DFT results

1. HfCrSi [Pnma, no. 62], vanadium-for-Hf substitution, 1 in 8: MS1 (remark: doubtful: it includes the strain energy of another functional's geometry) ΔE_sub 1.03 eV
2. Pd5AgP [P4/mmm], Cd substituting for Ag, 1 in 4: r2SCAN meta-GGA ΔE_sub -1.14 eV
3. HfZr2Ti5N4 [Pmm2, no. 25], Nb-for-Ti substitution (site 4 of 4), 1 in 15: r2SCAN+SOC ΔE_sub 0.57 eV
4. Al8P5Sb3 [Amm2, no. 38], S-for-P substitution (site 1 of 4), 1 in 20: PET-MAD-S 1.6 (machine-learned potential) ΔE_sub -0.34 eV
5. LaLuCu2O2Se2 [P4mm, no. 99], Cl-for-O substitution, 1 in 8: HSE06 hybrid DFT (remark: doubtful: it includes the strain energy of another functional's geometry) ΔE_sub 5.25 eV
6. SnAsTe3, Pb-for-As substitution in a sheet, 1 in 7: DFT-LDA (remark: doubtful: it includes the strain energy of another functional's geometry) ΔE_sub 0.04 eV
7. Ag3In4Sn [P3m1, no. 156], Pb-for-In substitution (next to 3 Ag and 9 In), 1 in 16: DFT (PBEsol) ΔE_sub 0.25 eV
8. antiperovskite Rb3AuO [Pm-3m], N substituting for O, 1 in 7: r2SCAN+D3(BJ)-ATM (remark: doubtful: it includes the strain energy of another functional's geometry) ΔE_sub 4.98 eV
9. Co3CuS8 [R-3], Se substituting for S (next to 3 Co and 1 S), 1 in 16: HSE06 hybrid DFT ΔE_sub 0.10 eV
10. Ti6NbMoC4 [R3m, no. 160], Pb-for-Ti substitution (site 1 of 2), 1 in 12: SevenNet-l3i5 (machine-learned potential) ΔE_sub 3.27 eV
11. SrPt4As6 [C2/c, no. 15], Si-for-As substitution (site 2 of 3), 1 in 24: N12 (remark: doubtful: it includes the strain energy of another functional's geometry) ΔE_sub 0.51 eV
12. platinum, Pb at a substitutional site, 1 in 27: r2SCAN meta-GGA (remark: doubtful) ΔE_sub 0.05 eV